Within r2SCAN, hexagonal La2Pt7Al12 (#174) is found to have a CIE L* of 75, a colour parameter a* of 1, a CIE 1976 b* coordinate of 3 and a C*ab of 3.